Computed values

crystal	symmetry	functional	result	experiment
C2N2S2Sr	C2/m	r2SCAN, of the electrons alone, at long wavelengths	n_max − n_min 0.510; refractive index 1.815	-
LiLaO(OH)2	P21	HSE06, of the electrons alone, at long wavelengths	n_max − n_min 0.108; refractive index 1.710	-
cinnabar-type HgSe	-	r2SCAN, of the electrons alone	n_max − n_min 0.382; refractive index 3.181	HgSe (F-43m): refractive index 3.46 (at 589 nm)
F8Hg2LiTa	C2/c	HSE06, of the electrons alone, at long wavelengths	n_max − n_min 0.216; refractive index 1.537	-
LiC2H	P21/m	r2SCAN, of the electrons alone	n_max − n_min 0.201; refractive index 1.599	-
Pb3Sb2Te6	P2/m	r2SCAN, of the electrons alone, at long wavelengths	n_max − n_min 0.679; refractive index 4.762	-
CaF3Tl	R-3	HSE06, of the electrons alone, at long wavelengths	n_max − n_min 0.031; refractive index 1.541	-
LaBi3S6	Pmc21	r2SCAN, of the electrons alone, at long wavelengths	n_max − n_min 0.330; refractive index 3.181	-
Bi2O8SbTa	P-1	HSE06, of the electrons alone, at long wavelengths	n_max − n_min 0.162; refractive index 2.186	-
BrTl	Cmcm	r2SCAN, of the electrons alone	n_max − n_min 0.144; refractive index 2.318	BrTl (Pm-3m): refractive index 2.25 (at 18519 nm)
Rb2Li2GeO4	P-1	HSE06, of the electrons alone, at long wavelengths	n_max − n_min 0.023; refractive index 1.627	-
CdIn2Te4	I4/m	r2SCAN, of the electrons alone, at long wavelengths	n_max − n_min 0.145; refractive index 3.017	-
KLi3Se2	C2/m	r2SCAN, of the electrons alone	n_max − n_min 0.033; refractive index 1.943	-
PdRuAs2S2	P21	r2SCAN, of the electrons alone, at long wavelengths	n_max − n_min 0.436; refractive index 4.865	-
B16Ba7O31	C2	r2SCAN, of the electrons alone, at long wavelengths	n_max − n_min 0.143	-
C4K2N4Pt	P21/c	HSE06, of the electrons alone, at long wavelengths	n_max − n_min 0.202; refractive index 1.515	-
O4Pb2Th	I4/mmm	r2SCAN, of the electrons alone, at long wavelengths	n_max − n_min 0.039; refractive index 2.347	-
cristobalite-type NOP	I212121	HSE06, of the electrons alone, at long wavelengths	n_max − n_min 0.139; refractive index 1.711	-
F2OTi	Cc	r2SCAN, of the electrons alone	n_max − n_min 0.397; refractive index 1.817	-
Li2O11Si5	Aem2	r2SCAN, of the electrons alone, at long wavelengths	n_max − n_min 0.011; refractive index 1.532	-
Ca2Cl7Rb3	I4/mmm	r2SCAN, of the electrons alone, at long wavelengths	n_max − n_min 0.000; refractive index 1.567	-
BaClN3	P21/m	HSE06, of the electrons alone, at long wavelengths	n_max − n_min 0.324; refractive index 1.730	-
Cl2I3Sc	C2/c	r2SCAN, of the electrons alone, at long wavelengths	n_max − n_min 0.897; refractive index 2.176	-
TlCa2SbTe4	Cmmm	r2SCAN, of the electrons alone, at long wavelengths	n_max − n_min 0.292; refractive index 4.134	-